Simulation summary

Crystal & Space group & Theory & Volume [Å³/atom] \\
\hline
LuAg$_{3}$Br$_{6}$ (lutetium silver bromide) & P2$_{1}$/c & r²SCAN+rVV10 & 26.3 \\
Ga$_{5}$TiO$_{4}$ (gallium titanium oxide) & P$\bar{1}$ & r2SCAN & 15.1 \\